{"compound": "TiN (100), bare", "system": "reaction SiH3(NSi2H6) → SiH3* + NSi2H6* at a full inhibitor layer of butanethiol (bound by BuSH → C4H9S* + ½ H2; 5.6 per nm²), in-plane cell area 1.78 nm²", "method": "optB88-vdW//r2SCAN+rVV10", "remark": "not checked against measurements; from a constrained structure, not a true saddle; the inhibitors move aside, over an unknown barrier; the reference layer relaxed to a lower form", "energy of the transition state with respect to the separated reactants [eV]": 4.54, "barrier height measured from the adsorbed state [eV]": 5.00, "change in transition-state energy on inhibition, inhibited minus uninhibited, most favourable site on each surface [eV]": 6.13}
{"compound": "bare Ru(0001)", "system": "reaction TiI4 → TiI3* + I* at a full inhibitor layer of butanethiol (bound by BuSH → C4H9S* + ½ H2; 5.7 per nm²), 1.57 nm² cell", "method": "rev-vdW-DF2//r2SCAN+rVV10", "remark": "not checked against measurements; its electronic state is in doubt; the inhibitors move aside, over an unknown barrier; the top may be a constrained point on the way into the layer", "energy of the transition state with respect to the separated reactants [eV]": 3.62}